Calculated properties

gaseous As(SH), name: (sulfanyl)arsenic | binary-encounter-Bethe (BEB) theory on G0W0 levels//ωB97X-D3(BJ) (remark: not checked against measurements) | total electron-impact ionization cross section at 70 eV: 8.61 Å² | total electron-impact ionization cross section at 100 eV: 7.87 Å² | total electron-impact ionization cross section at 200 eV: 5.71 Å² | total electron-impact ionization cross section at 500 eV: 3.12 Å² | total electron-impact ionization cross section at 1000 eV: 1.84 Å²
TiN(111) terminated by a full O layer in the next N positions, with H bound to one O in three, band of the antisymmetric Ti-O stretch of OH bonded to three Ti (8 modes per cell), lateral cell size 0.9 nm² | rev-vdW-DF2 (remark: such values missed their lab check in r2SCAN+rVV10; an idealized termination) | intensity-weighted band center in the harmonic approximation: 346 1/cm
α-cristobalite SiO2(101) with OSi(CH3)3 and OH surface densities of 2.4 and 2.4 nm⁻², respectively, band of the Si-C stretch of CH3 bonded to Si (one mode per cell) at the reacting site after the step O-H* + HfCl4 → O-HfCl3* + HCl, lateral cell size 1.6 nm² | DFT-PBEsol (remark: such values missed their lab check in r2SCAN+rVV10; one of several forms of this termination; the product may have lower forms; less sure, as it couples to atoms that were held) | harmonic frequency ω: 653 1/cm
baddeleyite (zirconium(IV) oxide), (Y_{Zr}–F_{O}) defect complex, defect charge +1, S = 1/2, O position (3 × Zr, d_avg = 2.09 Å), ~C1 point symmetry | DD-PBE0 on HSE06 geometries | spin population summed over all F atoms: 0.00 electrons | spin population summed over all O atoms: 1.04 electrons | spin population summed over all Y atoms: 0.00 electrons | spin population summed over all Zr atoms: -0.04 electrons
amorphous In-Ga-Zn oxide (In:Ga:Zn = 3:1:1), O atom (bonded to 4 In; 3.43 Å from the defect) at interstitial H (charge -1; as a hydroxyl; nearest metals In at 2.6 Å, Zn at 2.8 Å, In at 2.8 Å, In at 2.9 Å and In at 3.0 Å) | DFT (r2SCAN) (remark: not checked against measurements; a learned potential made the glass; it may ionize in a larger cell; metals trap two of the electrons, and in HSE06 such forms are almost never as stable as charge +1; includes a lasting rearrangement of the glass; without the cell's charged background, about 0.2 eV higher per unit of positive charge; with the core hole its sign may differ) | initial-state O 1s binding energy relative to the average for oxygen in the defect-free film: -0.09 eV | initial-state O 1s core-level binding energy shift relative to the same atom in the defect-free structure: -0.12 eV
bond scission of adsorbed CoH(PF3)3 that gives Co(PF3)3* and H* on cobalt (0001) | rev-vdW-DF2 (remark: this method missed its lab check) | energy barrier for the surface reaction from the adsorbed initial state: 0.22 eV
one Bi atom on free-standing monolayer 1H-WSe2 with O in place of one Se of the upper face, at the transition state for passing through | r²SCAN+rVV10 | minimum Bi–O separation: 2.50 Å
amorphous In-Ga-Zn oxide (In:Ga:Zn = 10:1:1), O atom (bonded to 3 In and 1 Ga; 2.88 Å from the defect) at an O vacancy with one H 3.6 Å away (charge -1; as H on metal; the missing O was bonded to 3 In and 1 Zn; the metals nearest to the vacant site are In at 1.7 Å, In at 2.0 Å, In at 2.3 Å, In at 3.5 Å and In at 3.9 Å) | LAK on r²SCAN geometries (remark: such values missed their lab check; a learned potential made the glass; it may ionize in a larger cell; metals trap two of the electrons, and in HSE06 such forms are almost never as stable as charge +1) | nuclear quadrupole coupling constant C_Q of ¹⁷O: -3.03 MHz
wurtzite GaN [P63mc], As on N's site next to a vacancy of N, net spin 1 μB at charge +2 and 0 μB at charge +1 | DFT (r2SCAN) (remark: one charge is never the lowest (negative U); one charge would lose its carrier to a band; such energies were too low in their lab check) | classical (Franck-Condon) emission energy for radiative electron capture at charge +2: 1.75 eV | vertical hole photoionization energy of the defect in charge state +2: 0.61 eV
amorphous In-Zn oxide (In:Zn = 2:1), O atom (bonded to 2 In and 2 Zn; 2.84 Å from the defect) at interstitial H (charge -1; as H on metal; nearest metals In at 1.9 Å, In at 2.0 Å, In at 2.2 Å, In at 3.0 Å and Zn at 3.3 Å) | DFT (r2SCAN) (remark: not checked against measurements; a learned potential made the glass; usually not the lowest form at this charge; includes a lasting rearrangement of the glass; without the cell's charged background, about 0.2 eV higher per unit of positive charge; with the core hole its sign may differ) | initial-state O 1s binding energy relative to the average for oxygen in the defect-free film: 0.06 eV | initial-state O 1s core-level binding energy shift relative to the same atom in the defect-free structure: 0.15 eV
amorphous InGaZnO_x (In/Ga/Zn molar ratio 1/1/2), O atom (bonded to 2 In, 1 Ga and 1 Zn at 1.89 to 2.27 Å), pristine structure from quench run 8 | r²SCAN with semicore states (remark: such values missed their lab check; a learned potential made the glass) | nuclear quadrupole coupling constant C_Q of ¹⁷O: -2.74 MHz
single Co adatom on the Cu(100) surface whose outermost layer is one-quarter Bi | DFT-PBEsol (remark: the same calculation in r2SCAN+rVV10 missed its lab check on metal adatoms; the adatom is metastable, as it's lower once it enters or rearranges the surface; the added element's arrangement is assumed) | energy change on adsorbing an isolated atom on the surface (negative if bound): -3.259 eV